CsMnTiS3 (P-1) by hybrid DFT (HSE06) → calculated band gap 1.76 eV
Cs<sub>3</sub>LaNp<sub>2</sub>Te<sub>6</sub> (C2/m, No. 12) by hybrid DFT (HSE06) → calculated band gap 1.78 eV
La<sub>5</sub>IrSe<sub>4</sub> (I4/mmm, No. 139) by hybrid DFT (HSE06) → calculated band gap 0.00 eV
LaPdAgSn2 (P4/nmm) by DFT (r2SCAN) → calculated band gap 0.00 eV
C<sub>14</sub>H<sub>17</sub>NO (P-1, No. 2) by hybrid DFT (HSE06) → calculated band gap 3.97 eV
CuAlGe (F-43m, No. 216) by hybrid DFT (HSE06) → calculated band gap 0.00 eV
Rb4RhO4 (I4/m) by hybrid DFT (HSE06) → calculated band gap 2.66 eV
ordered RbMg<sub>0.5</sub>Cd<sub>0.5</sub>Cl<sub>3</sub> (R-3m, No. 166) by hybrid DFT (HSE06) → calculated band gap 5.10 eV